DFT results

Compound	Space group	Theory	Softest optical mode frequency at q = 0 (negative if unstable) [cm⁻¹]
ordered Sr0.75Ca0.25F2	#139	HSE12s	120.5
ZnPt2In	#25	SevenNet-0 (machine-learned potential)	53.53